Q: What does DFT-r2SCAN give for a neutral In vacancy (14-fold site) in CaPd6In6 in C2/m (26-atom cell)?
A: The N(E) within ~0.4 eV of E_F is 0.444 states/eV per atom.

Task: estimate the DFT (LDA) result for a neutral Y monovacancy (V_{Y}) (site 3 of 3) in SrY₃Zn₄ in P4/mmm (calculated in a cell of 32 atoms).
Answer: N(E) within ~0.4 eV of E_F 0.755 states/eV per atom

Q: What does SG4 give for Sr₅Zn₂ in C2/c?
A: The N(E) within ~0.4 eV of E_F is 1.181 states/eV per atom.

Q: What does HSE03 give for Pt substituting for Ni (site 2 of 2) in RuNi4Si10 in C2/m (1 in 12)?
A: The N(E) within ~0.4 eV of E_F is 0.204 states/eV per atom.

Task: estimate the DFT-HSE06 result for a neutral Ag vacancy in Ag4SnSe5 in I4/m (40-atom cell).
Answer: N(E) within ~0.4 eV of E_F 0.360 states/eV per atom

Q: What does WC give for Cs₂LaRuO₆ in I4/mmm?
A: The N(E) within ~0.4 eV of E_F is 0.537 states/eV per atom.

Q: What does HSEsol give for CuGePSe in R3m?
A: The N(E) within ~0.4 eV of E_F is 0.067 states/eV per atom.

Q: What does DFT-HSE06 give for RuNiCu in P3m1?
A: The N(E) within ~0.4 eV of E_F is 0.728 states/eV per atom.

Task: estimate the DFT-r2SCAN result for LaRhSn2 in R-3m.
Answer: N(E) within ~0.4 eV of E_F 0.499 states/eV per atom

Task: estimate the MS1 result for U₃Fe₂PtGa₃ in P3 (remark: doubtful).
Answer: N(E) within ~0.4 eV of E_F 1.396 states/eV per atom, spin polarisation in the vicinity of the Fermi level 50.30 % and highest spin moment of any atom 1.603 Bohr magnetons

Task: estimate the DFT (LDA) result for Mn substituting for Sc (Mn_{Sc}) (3-fold site) in Sc₂Ge₃S₃Te₃ in R3m (1 in every 6 substituted).
Answer: N(E) within ~0.4 eV of E_F 0.171 states/eV per atom, spin polarisation in the vicinity of the Fermi level -7.82 %, total magnetic moment per cell 4.997 Bohr magnetons and highest spin moment of any atom 4.605 Bohr magnetons

Task: estimate the r2SCAN+SOC result for Sc₃Au₂Al₂Zn₂ in Cm.
Answer: N(E) within ~0.4 eV of E_F 0.509 states/eV per atom

Task: estimate the MS-PBEl result for In₇Sn₂ in P-31m.
Answer: N(E) within ~0.4 eV of E_F 0.487 states/eV per atom

Task: estimate the DFT-r2SCAN result for Ti₈CoIr₇Rh₈ in P2.
Answer: N(E) within ~0.4 eV of E_F 0.665 states/eV per atom

Task: estimate the SOGGA result for Ti substituting for Zr (Ti_{Zr}) (site 1 of 3) in Zr₁₀Si₇ in P-31m (1 in every 30 substituted).
Answer: N(E) within ~0.4 eV of E_F 0.627 states/eV per atom

Q: What does r2SCAN+SOC give for a neutral Mo monovacancy (V_{Mo}) in TaW₂Mo in Imm2 (calculated in a cell of 36 atoms)?
A: The N(E) within ~0.4 eV of E_F is 0.491 states/eV per atom.

Q: What does SOGGA give for a neutral H interstitial in FeCo4Pt5 in Pmmm (40-atom cell)?
A: The N(E) within ~0.4 eV of E_F is 1.096 states/eV per atom, the spin polarisation in the vicinity of the Fermi level is -57.61 %, the total magnetic moment per cell is 49.4 Bohr magnetons and the highest spin moment of any atom is 2.989 Bohr magnetons.

Q: What does DFT (LDA) give for La₆Cu₃Zn₁₀In₂Ga₉ in P1 (intermediate pair) (remark: doubtful: the average over energy may be far from the value at the Fermi level itself, and can even change the other way)?
A: The N(E) within ~0.4 eV of E_F is 0.379 states/eV per atom.

Q: What does r2SCAN+rVV10 give for a neutral V vacancy (site 1 of 2) in V4Mo5 in C2/m (36-atom cell)?
A: The N(E) within ~0.4 eV of E_F is 0.731 states/eV per atom.

Q: What does r2SCAN+SOC give for Zr₂RhPt₃Si₄ in P-4m2?
A: The N(E) within ~0.4 eV of E_F is 0.237 states/eV per atom.

Q: What does r2SCAN+SOC give for P substituting for O (P_{O}) (4-fold site) in BaO₂F in R3m (1 in every 16 substituted)?
A: The N(E) within ~0.4 eV of E_F is 0.753 states/eV per atom.

Q: What does optB86b-vdW give for Se substituting for S (Se_{S}) (site 6 of 8) in Hf₂ZrTaS₈ in Cm (1 in every 16 substituted)?
A: The N(E) within ~0.4 eV of E_F is 0.290 states/eV per atom.

Task: estimate the HSEsol result for a neutral Nb vacancy (site 2 of 5) in TaNb14Sn in P4/mmm (32-atom cell).
Answer: N(E) within ~0.4 eV of E_F 0.836 states/eV per atom

Task: estimate the DFT-r2SCAN result for Pd substituting for Co (site 2 of 2) in TiCo4Al5 in P4/mmm (1 in 16).
Answer: N(E) within ~0.4 eV of E_F 0.514 states/eV per atom